rev-vdW-DF2 gives the band of the bend of OH bonded to Si (the higher in wavenumber of 2 such; one mode per cell) at the reacting site after the step O-H* + Hf(OMe)4 → O-Hf(OMe)3* + MeOH on alpha-cristobalite SiO<sub>2</sub> (101) surface carrying 4.9 × 10¹⁴ single silanols/cm² (1.6 nm² cell) (remark: such values missed their lab check in r2SCAN+rVV10; the product may have lower forms) a harmonic vibrational frequency of 1064 cm⁻¹.